DFT results

formula	space group	expt.	method	calculated band gap [eV]
tetragonal Tl₄CdI₆	P4/mnc, No. 128	band gap = 2.8 eV (direct)	HSE06	2.91